Computed values

At the DD-PBE0 on HSE06 geometries level, a Si–Ti defect pair (Si$_{\mathrm{Zr}}$–Ti$_{\mathrm{Zr}}$) in monoclinic zirconium oxide (space group P2$_{1}$/c, monoclinic) (charge -1, spin 1/2, about C1 symmetry, nucleus: Zr with 7 O at 2.06 to 2.29 Å, 3.34 Å from the atom with the most spin) (remark: not checked against measurements) shows a ⁹¹Zr quadrupole coupling constant C$_{Q}$ of -22.0 MHz.